Computed values

K on Ga's site in wurtzite GaN (P63mc) (charge -1, spin 1/2, about Cs symmetry, nucleus: Ga with 4 N at 1.93 to 1.94 Å, 1.94 Å from the atom with the most spin, mean of 2 alike) was studied in DD-PBE0 on HSE06 geometries (remark: the isotropic part lacks core polarization), where its ⁶⁹Ga isotropic hyperfine coupling equals -83.9 MHz and its axial hyperfine coupling constant b of ⁶⁹Ga (with A∥ = a + 2b) equals -1.28 MHz.